m-HfO2, Al_Hf-Al_Hf associate, spin-polarized, total moment 1 μB at charge state -1 and 0 μB at charge state -2, not the lowest-energy structure but a metastable one at charge state -2 | HSE06 + one-dimensional multiphonon theory (remark: one charge is never the lowest (negative U); one vibration describes it poorly; the host also self-traps holes; from an extrapolated curve; near or past the s-wave limit, so it only shows fast capture; such values missed their lab check badly, and real capture can be far faster) | direct multiphonon-emission cross section for valence-band hole capture at 300 K, q = -2 5.8e-12 cm² | direct multiphonon-emission cross section for valence-band hole capture at 150 K, q = -2 1.2e-11 cm² | direct multiphonon-emission cross section for valence-band hole capture at 450 K, q = -2 3.6e-12 cm² | hole capture coefficient Cp at 300 K by direct multiphonon capture, initial charge state -2 3.8e-05 cm³/s | activation energy of the hole capture cross section near 300 K for charge state -2 -0.03 eV
tetragonal Nb4N3 (space group I4/mmm), vacancy-mediated calcium diffusion, Nb-site species + V_Nb pair, chemical-potential range cut off by elemental precipitation or spontaneous vacancies, stability against other compounds not imposed | RPBE on r2SCAN geometries (remark: the same calculation in r2SCAN missed its lab check; diffusion in real samples may be far faster) | Nb-rich activation energy for diffusion via equilibrium vacancies 4.61 eV | N-rich activation energy for diffusion via equilibrium vacancies 3.24 eV
Ge-substituted cubic BN (F-43m) ([Ge] = 5.3×10²¹ cm⁻³, 6.25% of N sites), regular array of uncharged dopant atoms, r2SCAN-optimized cell of the undoped host, site point group -43m, spin-orbit effects omitted | HSE06 on r2SCAN geometries (remark: not checked against measurements; another form is close in energy, and other methods may prefer it; unreliable, as the coarse k-mesh may polarize the carriers falsely; its carriers are neither clearly free nor bound) | total spin moment per impurity 1 Bohr magnetons | local magnetic moment of Ge 0.30 Bohr magnetons | contribution of Ge's neighbours to the magnetic moment 0.26 Bohr magnetons
ZnEt2 adsorbed on GaN(0001), with H on three in four of the top Ga atoms, coverage 0.95 per nm², reacted: split into ZnC2H5 (on H) and C2H5 (on Ga), 1 Zn-C bond opened | HSE06-D3//r2SCAN+rVV10 (remark: not checked against measurements; the slab has an unscreened polarization field; other products may be lower) | reactive adsorption energy relative to the gas-phase molecule (negative = exothermic) -2.41 eV
MgO (space group Fm-3m), N on O's site next to Sc on Mg's site, in its lowest form at each charge | r2SCAN (remark: the supercell may bias an open shell's anisotropy; not checked against measurements) | lowest (most negative or least positive) strain derivative of the formation energy among defect orientations, (001) biaxial tension, charge state +1, Fermi level at the valence band maximum -114 meV/% | upper bound over defect orientations of the formation energy change per unit tensile biaxial strain in the (001) plane, charge +1, Fermi level at VBM -100 meV/% | strain derivative of the defect formation energy for uniaxial stress along [110] (tensile strain positive), charge state +1, EF at the VBM, minimum over defect orientations -82 meV/% | strain coefficient of the formation energy (tension positive) for uniaxial loading along [110] with free lateral relaxation, most positive over orientations, charge +1, Fermi level at EV -13 meV/%
In_Al point defect close to the interface of amorphous Al2O3 on amorphous InGa3Zn2O8, at a depth of 0.0 Å in amorphous InGa3Zn2O8 from interface 2, 4-fold coordinated by O | TASK (remark: one site in one model; involves a charge at which the stack's own anions bond to each other; not converged with the cell's size; the same calculation in HSE06 missed its lab check) | effective Hubbard correlation energy U of the defect at charge +1 0.40 eV
the aqueous cleavage of the W-O bond of WO2(OH)-OWO2OH (a cluster model of WO3) by HF, 1 further explicit water, etchant at 1 mol/L, a path on which the metal first binds the new group | B3LYP-D4/C-PCM (remark: this method missed its lab check; the vibrations don't confirm a saddle; the metal has fewer neighbors than in many solids, so may react far more easily than its film; the metal may hold too few waters; ωB97M-V's barriers on metals are below measured ones; forms with a further bridge, which can be much lower, were left out) | free energy difference at 25 °C between the two points that fix the ωB97M-V barrier (upper minus lower) 50.0 kJ/mol
amorphous indium-zinc oxide (1:3 In:Zn), Zn atom (bonded to 4 O; 2.44 Å from the defect) at interstitial H (charge +1; as a hydroxyl; nearest metals Zn at 2.4 Å, Zn at 2.4 Å, Zn at 2.6 Å, In at 2.6 Å and In at 2.9 Å) | r2SCAN (remark: such values missed their lab check; a learned potential made the glass) | ⁶⁷Zn C_Q 19.6 MHz | EFG asymmetry parameter η 0.47